## Mg5Se2STe2 (Cm)
r2SCAN results
hole effective mass (harmonic mean over directions): 0.632 m_0
frequency of the highest optical mode at Γ in the computed cell: 342.9 cm^-1
energy of mixing ΔE$_{mix}$ (reference states: Mg$_{5}$Se$_{3}$Te$_{2}$ and Mg$_{5}$S$_{3}$Te$_{2}$, both in space group Imm2): 1.558 meV/atom

## FrGe2F5 (I4/mmm)
PET-MAD-S 1.6 (machine-learned potential) results
lowest Γ-point phonon frequency excluding acoustic modes (imaginary reported as negative): -301.8 cm^-1

## Hg$_{5}$STe$_{4}$ (Imm2, No. 44)
Stillinger-Weber (force field) results
remark: without LO-TO splitting
top zone-centre optical mode: 326 cm^-1

## TaTiGe (P$\bar{6}$2m, No. 189)
HSE06 results
theoretical band gap E$_{g}$: 0.00 eV

## SrPt$_{2}$ZnMg (I$\bar{4}$m2, No. 119)
PBEsol results
enthalpy of formation: -0.69 eV/atom

## Mg1 Na2 Si1 Te4 (No. 121)
r2SCAN results
enthalpy of formation: -0.75 eV/atom

## Ba$_{4}$CaSe$_{5}$ (R$\bar{3}$m, No. 166), using the Ba$_{4}$CaTe$_{5}$ cell parameters
r2SCAN results
remark: without LO-TO splitting
top zone-centre optical mode: 177 cm^-1

## Ti$_{2}$SiC (P4/mmm, No. 123)
HSE06 results
remark: without LO-TO splitting
top zone-centre optical mode: 558 cm^-1

## zinc blende cadmium(II) telluride, +1.5% uniaxial deformation along [110]
Stillinger-Weber (force field) results
E$_{strained}$ − E$_{unstrained}$: 1.261 meV/atom
uniaxial normal stress (compression negative): 0.798 GPa

## RbLi2BiBr3Cl3 (P1)
GW (G₀W₀@r²SCAN) results
theoretical smallest direct gap: 5.790 eV

## Sr$_{2}$AlVO$_{6}$ (Fm$\bar{3}$m, No. 225)
AM05 results
remark: doubtful
electron band mass: 1.18 m_0

## K$_{2}$BeGeCl$_{6}$ (R3, No. 146)
r²SCAN+SOC results
cell volume per atom: 31.1 Å³ per atom